DFT results

At the r2SCAN+U level, the (001) face of monoclinic FeBF₅ [No. 15] (outermost layer a half-occupied layer of Fe, subsurface F) shows an empty surface states below conduction bottom of 0.63 eV and a tensile surface stress averaged over directions of 0.3 N/m.
According to r2SCAN+rVV10, the (101̄) face of monoclinic C₁₄H₉CuNO₅ [No. 4] (outermost layer CuO₂H₂, subsurface C₂H) has an empty surface states below conduction bottom of 0.78 eV and a tensile surface stress averaged over directions of 0.2 N/m.
According to r2SCAN+rVV10, the (011) face of monoclinic Bi₂LaSrS₆ [No. 14] (outermost layer S, subsurface S and Bi) has an empty surface states below conduction bottom of 0.41 eV and a tensile surface stress averaged over directions of 0.3 N/m.
According to r2SCAN+U, the (101̄1) face of 2H-FeAgO₂ (outermost layer a half-occupied layer of Fe, subsurface O) has an empty surface states below conduction bottom of 0.26 eV and a tensile surface stress averaged over directions of 0.1 N/m.